DFT results

| Formula | Symmetry | Theory | Calculated band gap [eV] |
|---|---|---|---|
| BiPd₆Sc | No. 123 | HSEsol | 0.00 |